At the HSE06 on r2SCAN geometries level, heavily doped Ge (Fd-3m) with Mg substituting for 1.56% of the host atoms (6.8×10²⁰ cm⁻³) (neutral dopants in a periodic supercell, undoped r2SCAN lattice parameters, without SOC, CBM taken at L) (remark: not checked against measurements) shows an E_V − E_F (undoped host with the same number of holes in jellium) of 0.495 eV.
According to HSE06 on r2SCAN geometries, the P-4m2 phase of InAlP2 with magnesium substituted for 6.25% of its indium atoms (6.8×10²⁰ dopants per cm³) (long-range-ordered alloy, regularly spaced neutral dopants, constrained to the pristine r2SCAN cell, no SO coupling) (remark: not checked against measurements) has a Fermi level position below the VBM in a rigid-band model of the undoped host with the same number of holes of 0.219 eV and a Fermi-level DOS of the undoped crystal in the rigid-band approximation (RBA) at the same hole density p of 6.5e+21 per eV per cm³.
At the LAK on r2SCAN geometries level, the F-43m CdTe host with arsenic incorporated at 6.25% of the tellurium lattice positions (9.0×10²⁰ cm⁻³) (periodic impurity array (q = 0), undoped r2SCAN+rVV10 latt. params., w/o SOC) (remark: not checked against measurements) shows a Fermi level position below the VBM in a rigid-band model of the undoped host with the same number of holes of 0.197 eV and a Fermi-level DOS of the undoped crystal in the rigid-band approximation (RBA) at the same hole density p of 7.2e+21 per eV per cm³.
According to HSE06 on r2SCAN geometries, the F-43m BP host with carbon incorporated at 1.56% of the phosphorus lattice positions (6.7×10²⁰ cm⁻³) (non-SOC calculation, ordered array of neutral impurities, host at its undoped r2SCAN lattice constants) (remark: not checked against measurements) has an energy difference between the valence band edge and the Fermi level (E_v − E_F) of 0.231 eV and an E_C − E_F of 2.155 eV.
At the HSE06 on r2SCAN+rVV10 geometries level, Sb-doped 2H-MoSe2 (P63/mmc) with 2.08% of Se sites substituted (6.7×10²⁰ cm⁻³) (non-SOC calculation, bulk layered phase, ordered array of charge-neutral dopants, undoped lattice constants from r2SCAN+rVV10) (remark: not checked against measurements; the sampled k-points may miss some valleys) shows an E_V − E_F (undoped host with the same number of holes in jellium) of 0.320 eV.
At the r2SCAN level, the F-43m SiGe host with zinc incorporated at 1.56% of the germanium lattice positions (3.7×10²⁰ cm⁻³) (long-range-ordered alloy, regularly spaced neutral dopants, constrained to the pristine r2SCAN cell, no SO coupling) (remark: not checked against measurements) shows a Fermi level position below the VBM in a rigid-band model of the undoped host with the same number of holes of 0.296 eV and a Fermi-level DOS of the undoped crystal in the rigid-band approximation (RBA) at the same hole density p of 4e+21 per eV per cm³.
At the r2SCAN on r2SCAN+rVV10 geometries level, As-doped 2H-MoS2 (P63/mmc) with 1.56% of S sites substituted (5.8×10²⁰ cm⁻³) (non-SOC calculation, bulk layered phase, ordered array of charge-neutral dopants, undoped lattice constants from r2SCAN+rVV10) (remark: not checked against measurements) shows an E_V − E_F (undoped host with the same number of holes in jellium) of 0.320 eV.
At the r2SCAN on r2SCAN+rVV10 geometries level, phosphorus-doped γ-InSe, R3m, with P substituting for 2% of the Se atoms (3.4×10²⁰ /cm³) (bulk van der Waals crystal, ordered neutral dopants on the site next to 3 In in the layer's lower half along z, lattice fixed at undoped-host r2SCAN+rVV10 values, 3m site, without spin-orbit coupling) (remark: not checked against measurements; another form is close in energy, and other methods may prefer it) shows an E_V − E_F (undoped host with the same number of holes in jellium) of 0.239 eV.
According to r2SCAN, AlAs (F-43m) with Zn on 3.12% of the Al sites (6.8×10²⁰ cm⁻³) (periodic array of neutral dopants, at the undoped r2SCAN lattice, no spin-orbit coupling) (remark: not checked against measurements) has an energy difference between the valence band edge and the Fermi level (E_v − E_F) of 0.132 eV and an E_C − E_F of 1.893 eV.
At the r2SCAN level, InAlP2 (P-4m2) with Zn on 12.5% of the Al sites (1.4×10²¹ cm⁻³) (ordered alloy, periodic array of neutral dopants, at the undoped r2SCAN lattice, no spin-orbit coupling) (remark: not checked against measurements) shows an E_V − E_F (undoped host with the same number of holes in jellium) of 0.293 eV.
According to HSE06 on r2SCAN geometries, Si (Fd-3m) with Be on 1.56% of the Si sites (7.7×10²⁰ cm⁻³) (periodic array of neutral dopants, at the undoped r2SCAN lattice, no spin-orbit coupling) (remark: not checked against measurements) has an E_V − E_F (undoped host with the same number of holes in jellium) of 0.404 eV.
At the r2SCAN level, the P-4m2 phase of InAlP2 with beryllium substituted for 6.25% of its aluminum atoms (6.8×10²⁰ dopants per cm³) (long-range-ordered alloy, regularly spaced neutral dopants, constrained to the pristine r2SCAN cell, no SO coupling) (remark: not checked against measurements) shows a Fermi level position below the VBM in a rigid-band model of the undoped host with the same number of holes of 0.213 eV and a Fermi-level DOS of the undoped crystal in the rigid-band approximation (RBA) at the same hole density p of 6.8e+21 per eV per cm³.